| Formula | Space group | Theory | Result |
|---|---|---|---|
| K5NbO4Cl2 | Amm2 | r2SCAN meta-GGA | formation energy -2.29 eV atom⁻¹ |
| Ag5F7 | #2 | r2SCAN meta-GGA | hole effective mass at 10° from [101] 2.0 m₀; hole effective mass at 26° from [1−1−1] 13 m₀ |
| Na2Li3AuO4 | C2/m | r2SCAN meta-GGA | electron DOS mass mde 2.0 m₀; NC (300 K) 7.3e+19 cm^-3; energy separation to the next conduction band 1.34 eV; effective mass (holes) 3.0 m₀; valence band DOS mass 3.3 m₀; Nv at 300 K 1.5e+20 cm^-3 |
| C22H32S4 | #2 | r2SCAN + spin-orbit coupling | hole-band spin splitting 0.00 meV; valence-band spin-splitting strength αv 0.00 eV Å; spin splitting of the conduction band 0.00 meV; CB spin-splitting coefficient α 0.00 eV Å |